We ran HSE06 on r2SCAN geometries on interstitial Zn at the Al core of the 90° Shockley partial in AlAs (F-43m) (Burgers vector 1/6⟨112⟩, line along ⟨110⟩, glide plane (111), core structure: glide set, with the double-period reconstruction, one defect per 16.1 Å of line) (remark: not checked against measurements; includes the potential of a charged line, which depends on the cell) and found that its transition level above the bulk valence band (+2/0, at the core) is 1.52 eV.